compound, case, functional, remark, net growth per cycle (GPC) of Mo at 100 °C [atoms/nm²], net growth per cycle (GPC) of Mo at 200 °C [atoms/nm²], net growth per cycle (GPC) of Mo at 300 °C [atoms/nm²], net growth per cycle (GPC) of Mo at 400 °C [atoms/nm²]
"thermal ALD of Mo on Mo(321) from MoO2I2, then O2", "doses: 10 Pa for 2 s then 100 Pa for 10 s, with 5 s purges", a mean-field microkinetic model on RPBE//rev-vdW-DF2 (worse than guessing on published processes), "this model missed its lab check; every site acts as a step edge in the model; saturation is unsure, as dense layers rebuild the surface; no growth of Mo, with solid Mo4O11 favoured; that may be false, as this functional puts deposition too far uphill", 0.00, 0.00, 0.00, 0.00